Pt at the Σ11 (113)[1-10] symmetric tilt grain boundary in fcc Ir, substituting for Ir 1.3 Å from the boundary plane, one solute atom per 0.86 nm² | DFT-r2SCAN (remark: this method missed its lab check) | segregation energy from substitutional solution in bulk iridium (negative when the solute is bound) -0.11 eV
manganese at the coincidence-lattice interface of iridium (111) with the aluminum-terminated (0001) face of α-phase Al<sub>2</sub>O<sub>3</sub>, solute coverage 1 atom per 0.77 nm², 3:1 coincidence cell, 30° rotation, Al<sub>2</sub>O<sub>3</sub> strained -1.1% and -1.1% | RPBE (remark: not checked against measurements; an idealized interface, with no sites tried inside the Al2O3; the cell's two interfaces act on each other across the thin layer) | segregation energy at the most stable site, relative to a substitutional site in bulk Ir (negative = favorable segregation) -0.35 eV
Co-doped Ir(111)/bcc Ta(110) coincidence interface, Ir site, d = 1.2 Å from interface, 0.77 nm²/solute atom, surface cells 6:5, twist θ = 19.5°, ε(Ta) = 0.8% and -1.3% | DFT-r2SCAN (remark: not checked against measurements; an idealized interface, with no sites tried inside the Ta) | segregation energy from substitutional solution in bulk iridium (negative when the solute is bound) 0.14 eV